When Be_C in carbon (space group Fd3̄m) (1 in 54) is calculated with mBJ (remark: doubtful), the power reflection coefficient at 589 nm is 19.43 %, the real refractive index (589 nm) is 2.357, the extinction coefficient at 589 nm is 0.657, the real refractive index (193 nm) is 2.652 and the extinction coefficient at 193 nm is 0.139.

When the (110) face of TlHgKTe (space group F4̄3m) (8.5 Å film) is calculated with HSE06 hybrid DFT (remark: doubtful: the cells may differ in a second way, such as a distortion that only some of them made, so their differences needn't come from the stated change), the surface energy per unit area is 0.14 J/m^2.

We ran r2SCAN meta-GGA on the (010) surface of NaMoO3F (space group P21/m) (7.4 Å film) and found that its surface energy per unit area is 0.41 J/m^2.

We ran DFT (PBEsol) on Sb_Al in AlCoMn₂ (space group F4̄3m) (25% Sb) (remark: doubtful) and found that its net spin magnetization integrated over the cell is 10 Bohr magnetons and its highest spin moment of any atom is 2.656 Bohr magnetons.